{"formula": "amorphous Ga-Zn oxide (Ga:Zn = 2:1)", "case": "O atom (neighbours Ga at 1.77 Å (which has 3 O), Ga at 1.93 Å (5 O), Ga at 2.08 Å (5 O); 2.64 Å from the defect) at an O vacancy (charge +1; the missing O was bonded to 2 Ga and 1 Zn; nearest metals Ga at 1.7 Å, Ga at 1.7 Å, Zn at 2.1 Å, Zn at 3.6 Å and Zn at 3.8 Å)", "xc": "DFT (r2SCAN)", "remark": "a learned potential made the glass; this form is never the stable one in HSE06", "s-orbital spin population in the atom's PAW sphere [electrons]": 0.003, "p-orbital spin population in the atom's PAW sphere [electrons]": 0.069}
{"formula": "non-crystalline In–Ga–Zn oxide with [In]:[Ga]:[Zn] = 1:3:6", "case": "Zn atom (neighbours O at 1.94, 1.96, 2.03 and 2.08 Å; nearest metal Zn at 2.90 Å; 4.67 Å from the defect) at an O vacancy holding one H (charge 0; as H on metal; the missing O was bonded to 3 In and 1 Zn; nearest metals Zn at 2.3 Å, In at 2.3 Å, In at 2.3 Å, In at 2.6 Å and In at 3.0 Å)", "xc": "HSE06 on r2SCAN geometries", "remark": "a learned potential made the glass; it may ionize in a larger cell; this form is never the stable one in HSE06", "s-orbital spin population in the atom's PAW sphere [electrons]": 0.010, "p-orbital spin population in the atom's PAW sphere [electrons]": 0.005, "net spin of d character in the atom's projector augmented-wave sphere [electrons]": 0.001}
{"formula": "non-crystalline In–Ga–Zn oxide with [In]:[Ga]:[Zn] = 2:3:1", "case": "In atom (neighbours O at 2.10, 2.10, 2.13, 2.21 and 2.33 Å; nearest metal In at 2.99 Å; 1.94 Å from the defect) at an O vacancy with one H 3.0 Å away (charge 0; as H on metal; the missing O was bonded to 2 In, 1 Ga and 1 Zn; the metals nearest to the vacant site are In at 1.9 Å, In at 2.0 Å, In at 2.6 Å, In at 2.9 Å and In at 3.4 Å)", "xc": "DFT (r2SCAN)", "remark": "a learned potential made the glass; the structure isn't a minimum in HSE06; this form is never the stable one in HSE06", "s-orbital spin population in the atom's PAW sphere [electrons]": 0.032, "p-orbital spin population in the atom's PAW sphere [electrons]": 0.039, "net spin of d character in the atom's projector augmented-wave sphere [electrons]": 0.011}
{"formula": "underdense amorphous InGaZnO4 of density 5.24 g/cm³", "case": "In atom (neighbours O at 2.08, 2.08 and 2.20 Å; nearest metal Zn at 3.04 Å; 4.01 Å from the defect) with the most spin in its sphere at an O vacancy holding one H (charge 0; as H on metal; the missing O was bonded to 2 Ga and 1 Zn; nearest metals Zn at 1.8 Å, Ga at 2.0 Å, Ga at 2.8 Å, Ga at 3.7 Å and Ga at 4.0 Å)", "xc": "DFT (r2SCAN)", "remark": "a learned potential made the glass; this form is never the stable one in HSE06", "s-orbital spin population in the atom's PAW sphere [electrons]": 0.202, "p-orbital spin population in the atom's PAW sphere [electrons]": 0.090, "net spin of d character in the atom's projector augmented-wave sphere [electrons]": -0.003}
{"formula": "a-Ga-Zn-O (cation ratio Ga:Zn = 5:1)", "case": "Ga atom (neighbours O at 1.84, 1.89, 1.92, 2.06 and 2.09 Å; nearest metal Ga at 2.88 Å; 2.98 Å from the defect) at an O vacancy (charge +1; the missing O was bonded to 4 Ga; nearest metals Ga at 1.8 Å, Ga at 2.0 Å, Ga at 2.2 Å, Ga at 2.4 Å and Ga at 3.0 Å)", "xc": "DFT (r2SCAN)", "remark": "a learned potential made the glass; this form is never the stable one in HSE06", "s-orbital spin population in the atom's PAW sphere [electrons]": 0.007, "p-orbital spin population in the atom's PAW sphere [electrons]": 0.005, "net spin of d character in the atom's projector augmented-wave sphere [electrons]": 0.001}
{"formula": "a-In-Ga-O (cation ratio In:Ga = 1:1)", "case": "H atom (neighbours Ga at 1.63 Å (which has 2 O), In at 2.14 Å (5 O), In at 2.43 Å (5 O); nearest O at 2.57 and 2.63 Å) at an O vacancy holding one H (charge 0; as H on metal; the missing O was bonded to 3 In and 1 Ga; nearest metals Ga at 1.7 Å, In at 2.2 Å, In at 2.7 Å, In at 2.8 Å and Ga at 3.5 Å)", "xc": "HSE06 on r2SCAN geometries", "remark": "a learned potential made the glass; this form is never the stable one in HSE06", "s-orbital spin population in the atom's PAW sphere [electrons]": 0.032}
{"formula": "a-Ga-Zn-O (cation ratio Ga:Zn = 1:5)", "case": "O atom (neighbours Ga at 1.82 Å (which has 4 O), Zn at 1.93 Å (3 O), Zn at 1.95 Å (4 O); 3.51 Å from the defect) at an O vacancy holding one H (charge 0; as H on metal; the missing O was bonded to 4 Zn; nearest metals Zn at 2.0 Å, Zn at 2.0 Å, Zn at 2.1 Å, Zn at 2.3 Å and Zn at 3.5 Å)", "xc": "HSE06 on r2SCAN geometries", "remark": "a learned potential made the glass; it may ionize in a larger cell; this form is never the stable one in HSE06", "s-orbital spin population in the atom's PAW sphere [electrons]": 0.008, "p-orbital spin population in the atom's PAW sphere [electrons]": 0.047}
{"formula": "amorphous In-Ga-Zn oxide (In:Ga:Zn = 1:2:1)", "case": "In atom (neighbours O at 2.13, 2.14, 2.14, 2.15, 2.21 and 2.45 Å; nearest metal Zn at 3.02 Å; 3.59 Å from the defect) at an O vacancy (charge +1; the missing O was bonded to 3 Ga; nearest metals Ga at 1.8 Å, Ga at 1.9 Å, Ga at 2.2 Å, Zn at 2.8 Å and Ga at 3.5 Å)", "xc": "DFT (r2SCAN)", "remark": "a learned potential made the glass; this form is never the stable one in HSE06", "s-orbital spin population in the atom's PAW sphere [electrons]": 0.002, "p-orbital spin population in the atom's PAW sphere [electrons]": 0.002, "net spin of d character in the atom's projector augmented-wave sphere [electrons]": 0.001}
{"formula": "non-crystalline In–Ga–Zn oxide with [In]:[Ga]:[Zn] = 4:2:3", "case": "O atom (neighbours Ga at 1.82 Å (which has 2 O), Zn at 1.97 Å (4 O), In at 2.10 Å (5 O); 2.95 Å from the defect) at an O vacancy holding one H (charge 0; as H on metal; the missing O was bonded to 1 In, 1 Ga and 1 Zn; nearest metals Ga at 2.1 Å, Zn at 2.2 Å, In at 2.5 Å, Zn at 3.0 Å and Zn at 3.5 Å)", "xc": "HSE06 on r2SCAN geometries", "remark": "a learned potential made the glass; it may ionize in a larger cell; this form is never the stable one in HSE06", "s-orbital spin population in the atom's PAW sphere [electrons]": 0.007, "p-orbital spin population in the atom's PAW sphere [electrons]": 0.067}